Simulation summary

| Crystal | Space group | System | Method | Remark | Electron effective mass [electron masses] |
|---|---|---|---|---|---|
| hexagonal Na3Sb | P63/mmc | +1.5% biaxial strain in the (0001) plane, other dimensions held | PBEsol | - | 0.06 |
| MnI2 | - | sheet, -1% uniaxial strain along a shortest lattice vector | PBE | doubtful | 0.91 |